Within r2SCAN meta-GGA, SrIrCuGe2 [I-4m2] is found to have a 400–700 nm absorption cross section per volume of a sphere in water in the small-particle limit of 21 μm²/μm³ and a 700–1350 nm absorption cross section per volume of a sphere in water in the small-particle limit of 8.8 μm²/μm³.
Within r2SCAN meta-GGA, strontium ruthenium niobium oxide (Sr2RuNbO6) [I4/m, tetragonal] is found to have a 400–700 nm absorption cross section per volume of a sphere in water in the small-particle limit of 11 μm²/μm³ and a 700–1350 nm absorption cross section per volume of a sphere in water in the small-particle limit of 0.84 μm²/μm³.
Within r2SCAN meta-GGA, Hf7B6C3 [Cmmm, orthorhombic] is found to have a 400–700 nm absorption cross section per volume of a sphere in water in the small-particle limit of 12 μm²/μm³ and a 700–1350 nm absorption cross section per volume of a sphere in water in the small-particle limit of 5.1 μm²/μm³.
Within r2SCAN meta-GGA, Ba3Ag2In intermetallic [Cmmm, orthorhombic] is found to have a 400–700 nm absorption cross section per volume of a sphere in water in the small-particle limit of 27 μm²/μm³ and a 700–1350 nm absorption cross section per volume of a sphere in water in the small-particle limit of 11 μm²/μm³.
Within r2SCAN meta-GGA, Zr2Mn2In intermetallic [Cmmm, orthorhombic] is found to have a 400–700 nm absorption cross section per volume of a sphere in water in the small-particle limit of 15 μm²/μm³ and a 700–1350 nm absorption cross section per volume of a sphere in water in the small-particle limit of 5.0 μm²/μm³.
Within r2SCAN meta-GGA, barium gallium aluminum silicide (Ba2Ga3Al4Si) [P-4m2, tetragonal] is found to have a 400–700 nm absorption cross section per volume of a sphere in water in the small-particle limit of 11 μm²/μm³ and a 700–1350 nm absorption cross section per volume of a sphere in water in the small-particle limit of 4.8 μm²/μm³.
Within r2SCAN meta-GGA, Ba2YPdO6 [Fm-3m] is found to have a 400–700 nm absorption cross section per volume of a sphere in water in the small-particle limit of 2.9 μm²/μm³ and a 700–1350 nm absorption cross section per volume of a sphere in water in the small-particle limit of 4.4 μm²/μm³.
In2Nb3Se4S2 [P-6m2, hexagonal] was studied in r2SCAN+rVV10, where its 400–700 nm absorption cross section per volume of a sphere in water in the small-particle limit equals 9.0 μm²/μm³ and its 700–1350 nm absorption cross section per volume of a sphere in water in the small-particle limit equals 5.2 μm²/μm³.
calcium iridium germanide (CaIr3Ge2) [P6/mmm, hexagonal] was studied in r2SCAN meta-GGA, where its 400–700 nm absorption cross section per volume of a sphere in water in the small-particle limit equals 22 μm²/μm³ and its 700–1350 nm absorption cross section per volume of a sphere in water in the small-particle limit equals 3.9 μm²/μm³.
potassium gallium arsenide (K3Ga2As2) [Immm, orthorhombic] was studied in r2SCAN+rVV10, where its 400–700 nm absorption cross section per volume of a sphere in water in the small-particle limit equals 7.2 μm²/μm³ and its 700–1350 nm absorption cross section per volume of a sphere in water in the small-particle limit equals 1.7 μm²/μm³.
Ag2Zn intermetallic [P-3m1, trigonal] was studied in r2SCAN meta-GGA, where its 400–700 nm absorption cross section per volume of a sphere in water in the small-particle limit equals 28 μm²/μm³ and its 700–1350 nm absorption cross section per volume of a sphere in water in the small-particle limit equals 1.6 μm²/μm³.
TiCo2 intermetallic [P6_3/mmc, hexagonal] was studied in r2SCAN meta-GGA, where its 400–700 nm absorption cross section per volume of a sphere in water in the small-particle limit equals 11 μm²/μm³ and its 700–1350 nm absorption cross section per volume of a sphere in water in the small-particle limit equals 3.9 μm²/μm³.
Zr2Ni2Cu intermetallic [P4/mbm, tetragonal] was studied in r2SCAN meta-GGA, where its 400–700 nm absorption cross section per volume of a sphere in water in the small-particle limit equals 13 μm²/μm³ and its 700–1350 nm absorption cross section per volume of a sphere in water in the small-particle limit equals 5.3 μm²/μm³.
Within r2SCAN meta-GGA, lanthanum aluminum germanide (LaAl2Ge2) [P-3m1, trigonal] is found to have a 400–700 nm absorption cross section per volume of a sphere in water in the small-particle limit of 10 μm²/μm³ and a 700–1350 nm absorption cross section per volume of a sphere in water in the small-particle limit of 8.1 μm²/μm³.
titanium niobium carbide (Ti2NbC) [C2/m, monoclinic] was studied in r2SCAN meta-GGA, where its 400–700 nm absorption cross section per volume of a sphere in water in the small-particle limit equals 13 μm²/μm³ and its 700–1350 nm absorption cross section per volume of a sphere in water in the small-particle limit equals 5.6 μm²/μm³.
Within r2SCAN meta-GGA, SrCa2Zn4 [Immm] is found to have a 400–700 nm absorption cross section per volume of a sphere in water in the small-particle limit of 40 μm²/μm³ and a 700–1350 nm absorption cross section per volume of a sphere in water in the small-particle limit of 5.1 μm²/μm³.
Within r2SCAN meta-GGA, HfCo4Ni [F-43m] is found to have a 400–700 nm absorption cross section per volume of a sphere in water in the small-particle limit of 13 μm²/μm³ and a 700–1350 nm absorption cross section per volume of a sphere in water in the small-particle limit of 3.9 μm²/μm³.
Sc4MgRh3 intermetallic [P4/mmm, tetragonal] was studied in r2SCAN meta-GGA, where its 400–700 nm absorption cross section per volume of a sphere in water in the small-particle limit equals 18 μm²/μm³ and its 700–1350 nm absorption cross section per volume of a sphere in water in the small-particle limit equals 7.9 μm²/μm³.
Within r2SCAN meta-GGA, Ni4Cu intermetallic [I4/m, tetragonal] is found to have a 400–700 nm absorption cross section per volume of a sphere in water in the small-particle limit of 16 μm²/μm³ and a 700–1350 nm absorption cross section per volume of a sphere in water in the small-particle limit of 3.2 μm²/μm³.
YScAsSe [R3m, rhombohedral] was studied in r2SCAN meta-GGA, where its 400–700 nm absorption cross section per volume of a sphere in water in the small-particle limit equals 10 μm²/μm³ and its 700–1350 nm absorption cross section per volume of a sphere in water in the small-particle limit equals 9.4 μm²/μm³.
Sr2Ga3Al4Si [P-4m2] was studied in r2SCAN meta-GGA, where its 400–700 nm absorption cross section per volume of a sphere in water in the small-particle limit equals 9.7 μm²/μm³ and its 700–1350 nm absorption cross section per volume of a sphere in water in the small-particle limit equals 4.9 μm²/μm³.
Within r2SCAN meta-GGA, calcium copper germanide (Ca2CuGe3) [P6/mmm, hexagonal] is found to have a 400–700 nm absorption cross section per volume of a sphere in water in the small-particle limit of 8.9 μm²/μm³ and a 700–1350 nm absorption cross section per volume of a sphere in water in the small-particle limit of 8.2 μm²/μm³.
Within r2SCAN+U+rVV10, KCrBrCl2 [P4/mmm, tetragonal] is found to have a 400–700 nm absorption cross section per volume of a sphere in water in the small-particle limit of 1.2 μm²/μm³ and a 700–1350 nm absorption cross section per volume of a sphere in water in the small-particle limit of 27 μm²/μm³.
YbGa2 intermetallic [P6_3/mmc, hexagonal] was studied in r2SCAN meta-GGA, where its 400–700 nm absorption cross section per volume of a sphere in water in the small-particle limit equals 9.7 μm²/μm³ and its 700–1350 nm absorption cross section per volume of a sphere in water in the small-particle limit equals 4.2 μm²/μm³.
Within r2SCAN meta-GGA, lanthanum molybdenum carbide (La3MoC3) [Cmcm, orthorhombic] is found to have a 400–700 nm absorption cross section per volume of a sphere in water in the small-particle limit of 14 μm²/μm³ and a 700–1350 nm absorption cross section per volume of a sphere in water in the small-particle limit of 5.4 μm²/μm³.
Within r2SCAN meta-GGA, Nb2Cr3Ir intermetallic [P6_3/mmc, hexagonal] is found to have a 400–700 nm absorption cross section per volume of a sphere in water in the small-particle limit of 9.3 μm²/μm³ and a 700–1350 nm absorption cross section per volume of a sphere in water in the small-particle limit of 3.2 μm²/μm³.
Within r2SCAN meta-GGA, ScPd8Ag2 intermetallic [C2/m, monoclinic] is found to have a 400–700 nm absorption cross section per volume of a sphere in water in the small-particle limit of 16 μm²/μm³ and a 700–1350 nm absorption cross section per volume of a sphere in water in the small-particle limit of 4.3 μm²/μm³.
MgPd4Sn [C2/m] was studied in r2SCAN meta-GGA, where its 400–700 nm absorption cross section per volume of a sphere in water in the small-particle limit equals 26 μm²/μm³ and its 700–1350 nm absorption cross section per volume of a sphere in water in the small-particle limit equals 5.0 μm²/μm³.
Within r2SCAN+rVV10, antiperovskite Sr3SnO is found to have a 400–700 nm absorption cross section per volume of a sphere in water in the small-particle limit of 12 μm²/μm³ and a 700–1350 nm absorption cross section per volume of a sphere in water in the small-particle limit of 4.5 μm²/μm³.
Within r2SCAN+rVV10, Tl3(SeH)4 [P-1] is found to have a 400–700 nm absorption cross section per volume of a sphere in water in the small-particle limit of 13 μm²/μm³ and a 700–1350 nm absorption cross section per volume of a sphere in water in the small-particle limit of 7.1 μm²/μm³.
MgIr2In4 intermetallic [R-3m, rhombohedral] was studied in r2SCAN meta-GGA, where its 400–700 nm absorption cross section per volume of a sphere in water in the small-particle limit equals 22 μm²/μm³ and its 700–1350 nm absorption cross section per volume of a sphere in water in the small-particle limit equals 5.5 μm²/μm³.
Within r2SCAN meta-GGA, Li2AuCd2 intermetallic [C2/m, monoclinic] is found to have a 400–700 nm absorption cross section per volume of a sphere in water in the small-particle limit of 38 μm²/μm³ and a 700–1350 nm absorption cross section per volume of a sphere in water in the small-particle limit of 2.9 μm²/μm³.